DFT results

Calculations on the reaction SiF4(g) → SiF3* + F* (dissociative adsorption) at two bonded surface atoms (bare Ge and bare Ge) on Ge(110) with H termination away from the reaction site (A = 1.36 nm² per surface cell) with transition-state theory on r2SCAN+rVV10 (remark: this method missed its lab check on barriers; a higher saddle may lie on the way) yield a decadic logarithm of the rate per available site in 1/s, from the gas phase over the barrier, at 1 Torr and 300 °C of -3.6, a decadic logarithm of the rate per available site in 1/s, from the gas phase over the barrier, at 1 Torr and 400 °C of -2.8, a decadic logarithm of the rate per available site in 1/s, from the gas phase over the barrier, at 1 Torr and 500 °C of -2.1, a log10 of the rate constant in s⁻¹ from the adsorbed state at 300 °C of 4.6, a log10 of the rate constant in s⁻¹ from the adsorbed state at 400 °C of 5.6 and a log10 of the rate constant in s⁻¹ from the adsorbed state at 500 °C of 6.4.

With transition-state theory on rev-vdW-DF2//r2SCAN+rVV10, we obtain for the etch step (*O)2SiCl2 + HCl(g) → (*O)SiCl3 + *OH (HCl breaking the Si-O back bond; once the site has reacted with 1 HCl) on Cl-terminated α-cristobalite SiO$_{2}$(101) (4.9 Cl nm⁻²) (simulation cell of 1.63 nm²) (remark: r2SCAN+rVV10 missed its lab check on barriers) a log base 10 of the number of barrier crossings per second per open site from the gas at 25 °C and 1 Torr of -21.8, a log base 10 of the number of barrier crossings per second per open site from the gas at 250 °C and 1 Torr of -11.7, a log base 10 of the number of barrier crossings per second per open site from the gas at 600 °C and 1 Torr of -6.2 and a log10 of the rate constant in s⁻¹ for reaction from the adsorbed state at 25 °C of -14.3.

With transition-state theory on r2SCAN+rVV10, we obtain for the etch step (*N)SiF3 + CH3F(g) → *N(CH3) + SiF4(g) (CH3F breaking the last Si-N back bond; once the site has reacted with 2 HF) on amorphous Si3N4 with 4.3 F and 4.3 NH per nm² (at the Si that starts bonded to F at 1.57, F at 1.58, F at 1.58 and N at 1.67 Å, whose 1.67 Å bond breaks, 1.16 nm² cell) (remark: this method missed its lab check on barriers; its edge-sharing tetrahedra may be unusually reactive; one patch of a glass that a learned potential made; one site of one small amorphous model; the surface is metastable, as it has a lower form) a log base 10 of the number of barrier crossings per second per open site from the gas at 25 °C and 1 Torr of -36.5, a log base 10 of the number of barrier crossings per second per open site from the gas at 250 °C and 1 Torr of -20.3, a log base 10 of the number of barrier crossings per second per open site from the gas at 600 °C and 1 Torr of -11.5, a log10 of the rate constant in s⁻¹ for reaction from the adsorbed state at 25 °C of -33.5, a log10 of the rate constant in s⁻¹ for reaction from the adsorbed state at 250 °C of -14.6 and a log10 of the rate constant in s⁻¹ for reaction from the adsorbed state at 600 °C of -4.5.

With transition-state theory on HSE06-D3(BJ)//r2SCAN+rVV10 with a ωB97M-V cluster correction, we obtain for the etch step (*Si)(*SiH)2Si• + CHF3(g) → (*Si)(*SiH)2SiF + CHF2(g) (the dangling bond taking F from CHF3) on H-terminated Si(110) (one H per surface Si atom) (simulation cell of 1.25 nm²) (remark: r2SCAN+rVV10 missed its lab check on barriers; semilocal DFT tends to lower or remove radicals' barriers) a log base 10 of the number of barrier crossings per second per open site from the gas at 25 °C and 1 Torr of -19.9, a log base 10 of the number of barrier crossings per second per open site from the gas at 250 °C and 1 Torr of -10.0, a log base 10 of the number of barrier crossings per second per open site from the gas at 600 °C and 1 Torr of -4.4 and a log10 of the rate constant in s⁻¹ for reaction from the adsorbed state at 25 °C of -11.3.